Compound & Space group & System & Method & Remark & Result \\
\hline
Ca6Sb2AsP & P21/c & Li on Ca's site, site 4e at 0.37 0.05 0.25 & r2SCAN+rVV10 with HSE06 band edges & further charges may be stable & (0/-) defect level above the top of the valence band 0.30 eV; (0/-) defect level below the bottom of the conduction band 1.39 eV \\
chalcopyrite cadmium silicon arsenide & - & silicon vacancy defect & r2SCAN with HSE06 band edges & further charges may be stable & zero-phonon transition energy for hole capture by the q = -3 defect 0.95 eV; Franck–Condon relaxation energy on hole trapping by the -3 charge state 0.12 eV; average phonon energy ⟨ħω⟩ for hole trapping at a defect of charge -3 18 meV; lower limit on the Huang–Rhys factor for hole capture by a center of charge -3 7.1; crossing-point barrier for nonradiative multiphonon hole capture by the center in charge state -3 1.36 eV; PL peak position for radiative hole capture by the -3 charge state 0.82 eV \\
alpha-NaFeO2-type potassium bismuth sulfide & - & antisite potassium on the bismuth sublattice & DD-RSH-CAM & further charges may be stable & (0/2-) defect level above the top of the valence band 0.46 eV; (0/2-) defect level below the bottom of the conduction band 1.90 eV \\
cubic perovskite LAO & - & (100) face, outermost layer a half-occupied layer of LaO, subsurface AlO$_{2}$ & r²SCAN & - & surface energy σ 2.0 J m-2 \\
SbAsTeSe2 & R3m & N on Se's site, site 3a at 0 0 0.39 & HSE06 & - & (0/-) defect level above the top of the valence band 0.00 eV; (0/-) defect level below the bottom of the conduction band 0.48 eV \\
Ge5Si11 & Cm & (001) surface, ending in half a plane of Ge over Ge and Ge, from the bulk band edges & HSE06 & - & electron affinity χ 3.8 eV \\
cristobalite-like germanium diselenide & #122 & antisite selenium on the germanium sublattice, defect formation energy minimized over growth conditions & r2SCAN+rVV10 with HSE06 band edges & - & formation energy for E$_{F}$ in the middle of the band gap 1.49 eV \\
ErMn$_{2}$O$_{5}$ & #55 & (100) face, outermost layer O, subsurface O and Er & r2SCAN+U & - & γ$_{avg}$ 1.22 J m-2; mean surface stress (f$_{xx}$ + f$_{yy}$)/2 (tension positive) -1.4 N/m \\
defect chalcopyrite zinc gallium selenide & - & aluminum-for-zinc substitution, defect formation energy minimized over growth conditions & r2SCAN with HSE06 band edges & - & formation energy for E$_{F}$ in the middle of the band gap -0.05 eV \\
TlAlGeS$_{3}$ & #11 & antisite sulfur on the germanium sublattice, defect formation energy minimized over growth conditions & r2SCAN with HSE06 band edges & - & formation energy for E$_{F}$ in the middle of the band gap 0.82 eV \\
θ-Al2O3 & C2/m & N on O's site next to interstitial H & r²SCAN & - & metastable (2+/+) defect level above the top of the valence band -0.07 eV; metastable (+/0) defect level above the top of the valence band -0.25 eV; metastable (-/2-) defect level above the top of the valence band 3.93 eV \\
hexagonal perovskite Ba$_{5}$Ta$_{4}$O$_{15}$ & - & (0001) face, outermost layer Ba, subsurface 3 O, from the bulk band edges & r²SCAN & - & electron affinity χ 1.5 eV \\